First-principles data

We ran r2SCAN+rVV10 on the ScLuO2 (11-20) surface (#166) (3.5 Å film) and found that its work function is 2.6 eV.
When the AgTi3 (100) surface (#129) (7.2 Å film) is calculated with r2SCAN (remark: doubtful: the cells may differ in a second way, such as a distortion that only some of them made, so their differences needn't come from the stated change), the work function is 3.5 eV.
When the (100) surface of V7Pt (I4/mmm) (8.4 Å film) is calculated with PBEsol, the work function is 4.8 eV.
We ran r2SCAN on the (001) surface of Hf2TiN2 (C2/m) (22.5 Å film) and found that its work function is 3.2 eV.
When a thin film exposing the (11-20) face of Zn6Ir2Mg (about 7 Å thick ({10-10} on the underlying hexagonal axes), with In for the outermost Zn) is calculated with LDA, the work function is 4.4 eV.
When the Ru5Hf4Y (110) surface (#123) (4.6 Å film) is calculated with HSE06, the work function is 4.1 eV.
When the RuNbTa2 (110) surface (#225) (13.5 Å film) is calculated with r2SCAN, the work function is 4.5 eV.
When a Fe-for-Mo substitution (Fe_Mo) (site 2 of 2) in a sheet of Mo2WNb2S10 (1 in 4) is calculated with r2SCAN, the work function is 6.0 eV.